HSE06@PBE predicts that MgInBr₃(001) in Pnma, No. 62 (7.6 Å thick film) has a theoretical direct band gap of 3.997 eV.
HSE06 gives BaSr4O5 in C2/m a theoretical direct band gap of 4.443 eV.
PBEsol+D3(BJ) gives Mg₂Cd₂S₃Se in Cm, No. 8 a theoretical direct band gap of 1.677 eV.
SG4 predicts that tetragonal zircon BiVO4 in I41/amd has a theoretical direct band gap of 2.680 eV.